- As1 La2 O2 P1 Pd2 in P4mm, #99, at 300 K: DFT (r2SCAN) median phonon group velocity (heat-carrying modes, κ$_{max}$ direction) 1.7 km s⁻¹, median phonon lifetime (heat-carrying modes, κ$_{max}$ direction) 6.7 ps
- Mn2 O6 Pd1 in C2/m, #12, at 300 K: r2SCAN+U+rVV10 median heat-carrier speed in the least thermally conductive direction 1.4 km s⁻¹, median relaxation time τ of the heat carriers in the most thermally resistive direction 48 ps
- Cl3 Cs1 Ni1 in P6$_3$/mmc, #194, at 300 K: r2SCAN+U+rVV10 median phonon group velocity (heat-carrying modes, κ$_{max}$ direction) 2.2 km s⁻¹, median phonon lifetime (heat-carrying modes, κ$_{max}$ direction) 2.6 ps
- Ca1 Ni1 O8 Pt3 in R$\bar{3}$m, #166, at 600 K: r2SCAN+U median phonon group velocity (heat-carrying modes, κ$_{max}$ direction) 2.9 km s⁻¹, median phonon lifetime (heat-carrying modes, κ$_{max}$ direction) 11 ps
- N3 W1 Y1 in Cmcm, #63, at 300 K: DFT (r2SCAN) median phonon group velocity (heat-carrying modes, κ$_{max}$ direction) 2.7 km s⁻¹, median phonon lifetime (heat-carrying modes, κ$_{max}$ direction) 15 ps
- Ca1 Cr1 O7 P2 in P$\bar{1}$, #2, at 300 K: r2SCAN+U median phonon group velocity (heat-carrying modes, κ$_{max}$ direction) 2.4 km s⁻¹, median phonon lifetime (heat-carrying modes, κ$_{max}$ direction) 1.6 ps
- Na1 P2 S6 Sc1 in Fdd2, #43, at 600 K: DFT (r2SCAN) median heat-carrier speed in the least thermally conductive direction 1.3 km s⁻¹, median relaxation time τ of the heat carriers in the most thermally resistive direction 3.4 ps
- Ba2CaAl2P4 in C2/m, at 600 K: r2SCAN+rVV10 median phonon group velocity (heat-carrying modes, κ$_{max}$ direction) 1.8 km s⁻¹, median phonon lifetime (heat-carrying modes, κ$_{max}$ direction) 3.4 ps
- BaAu2GeS4 in C2221, at 600 K: DFT (r2SCAN) median phonon group velocity (heat-carrying modes, κ$_{max}$ direction) 1.1 km s⁻¹, median phonon lifetime (heat-carrying modes, κ$_{max}$ direction) 4.2 ps
- Pt2CrSe6 in C2/m, at 300 K: r2SCAN+rVV10 median heat-carrier speed in the least thermally conductive direction 0.89 km s⁻¹, median relaxation time τ of the heat carriers in the most thermally resistive direction 35 ps
- Cr2 Na2 S6 Ti1 in C2/m, #12, at 600 K: DFT (r2SCAN) median phonon group velocity (heat-carrying modes, κ$_{max}$ direction) 2.7 km s⁻¹, median phonon lifetime (heat-carrying modes, κ$_{max}$ direction) 2.3 ps
- Na1 Nd1 Se2 in R$\bar{3}$m, #166, at 300 K: r2SCAN+rVV10 median heat-carrier speed in the least thermally conductive direction 1.1 km s⁻¹, median relaxation time τ of the heat carriers in the most thermally resistive direction 12 ps
- O2 Rb1 Sm1 in R$\bar{3}$m, #166, at 600 K: DFT (r2SCAN) median heat-carrier speed in the least thermally conductive direction 1.8 km s⁻¹, median relaxation time τ of the heat carriers in the most thermally resistive direction 5.1 ps
- B2 Ba1 Se4 in Cc, #9, at 300 K: r2SCAN+rVV10 median phonon group velocity (heat-carrying modes, κ$_{max}$ direction) 1.4 km s⁻¹, median phonon lifetime (heat-carrying modes, κ$_{max}$ direction) 3.5 ps
- MnFeSi2O6 in C2/c, at 300 K: r2SCAN+U median heat-carrier speed in the least thermally conductive direction 2.1 km s⁻¹, median relaxation time τ of the heat carriers in the most thermally resistive direction 4.7 ps
- BaMg3GeN4 in Cm, at 300 K: DFT (r2SCAN) median phonon group velocity (heat-carrying modes, κ$_{max}$ direction) 2.3 km s⁻¹, median phonon lifetime (heat-carrying modes, κ$_{max}$ direction) 5.9 ps
- B2 Ca1 Rh3 in P6/mmm, #191, at 600 K: DFT (r2SCAN) median heat-carrier speed in the least thermally conductive direction 2.0 km s⁻¹, median relaxation time τ of the heat carriers in the most thermally resistive direction 4.4 ps
- Cu2CrS4 in I-42m, at 600 K: r2SCAN+rVV10 median phonon group velocity (heat-carrying modes, κ$_{max}$ direction) 2.4 km s⁻¹, median phonon lifetime (heat-carrying modes, κ$_{max}$ direction) 5.6 ps
- Cs1 H3 O6 P2 in P$\bar{1}$, #2, at 300 K: DFT (r2SCAN) median phonon group velocity (heat-carrying modes, κ$_{max}$ direction) 1.3 km s⁻¹, median phonon lifetime (heat-carrying modes, κ$_{max}$ direction) 2.3 ps
- Al1 In1 O5 Sr2 in Cmc2$_1$, #36, at 300 K: DFT (r2SCAN) median phonon group velocity (heat-carrying modes, κ$_{max}$ direction) 2.3 km s⁻¹, median phonon lifetime (heat-carrying modes, κ$_{max}$ direction) 4.4 ps
- Ba1 Ca1 O1 Sb2 Sr2 in I4mm, #107, at 600 K: r2SCAN+rVV10 median phonon group velocity (heat-carrying modes, κ$_{max}$ direction) 1.6 km s⁻¹, median phonon lifetime (heat-carrying modes, κ$_{max}$ direction) 4.2 ps
- TlCuAsO4 in C2/c, at 300 K: DFT (r2SCAN) median phonon group velocity (heat-carrying modes, κ$_{max}$ direction) 1.2 km s⁻¹, median phonon lifetime (heat-carrying modes, κ$_{max}$ direction) 1.5 ps
- O7 Ta2 Th1 in C2/m, #12, at 300 K: DFT (r2SCAN) median phonon group velocity (heat-carrying modes, κ$_{max}$ direction) 2.7 km s⁻¹, median phonon lifetime (heat-carrying modes, κ$_{max}$ direction) 1.7 ps
- Cr1 P1 S3 Te1 in C2/m, #12, at 600 K: r2SCAN+rVV10 median phonon group velocity (heat-carrying modes, κ$_{max}$ direction) 2.3 km s⁻¹, median phonon lifetime (heat-carrying modes, κ$_{max}$ direction) 14 ps
- KAmSe4 in P4/nbm, at 300 K: r2SCAN+rVV10 median heat-carrier speed in the least thermally conductive direction 1.1 km s⁻¹, median relaxation time τ of the heat carriers in the most thermally resistive direction 13 ps
- As1 Se3 Si1 in R$\bar{3}$, #148, at 300 K: r2SCAN+rVV10 median phonon group velocity (heat-carrying modes, κ$_{max}$ direction) 1.8 km s⁻¹, median phonon lifetime (heat-carrying modes, κ$_{max}$ direction) 9.5 ps
- AlBS3 in Cmc21, at 600 K: r2SCAN+rVV10 median heat-carrier speed in the least thermally conductive direction 2.3 km s⁻¹, median relaxation time τ of the heat carriers in the most thermally resistive direction 70 ps
- Nb2 Se1 in C2/m, #12, at 600 K: DFT (r2SCAN) median heat-carrier speed in the least thermally conductive direction 1.7 km s⁻¹, median relaxation time τ of the heat carriers in the most thermally resistive direction 7.3 ps
- Al2 Ba1 S4 in I422, #97, at 600 K: r2SCAN+rVV10 median phonon group velocity (heat-carrying modes, κ$_{max}$ direction) 2.9 km s⁻¹, median phonon lifetime (heat-carrying modes, κ$_{max}$ direction) 1.9 ps
- Ba1 Ca2 O1 Sb2 Sr1 in I4mm, #107, at 300 K: r2SCAN+rVV10 median heat-carrier speed in the least thermally conductive direction 1.6 km s⁻¹, median relaxation time τ of the heat carriers in the most thermally resistive direction 29 ps
- WMo3Te2Se6 in P3m1, at 300 K: r2SCAN+rVV10 median phonon group velocity (heat-carrying modes, κ$_{max}$ direction) 2.3 km s⁻¹, median phonon lifetime (heat-carrying modes, κ$_{max}$ direction) 36 ps
- C49 HfGe$_2$, at 600 K: DFT (r2SCAN) median heat-carrier speed in the least thermally conductive direction 1.9 km s⁻¹, median relaxation time τ of the heat carriers in the most thermally resistive direction 15 ps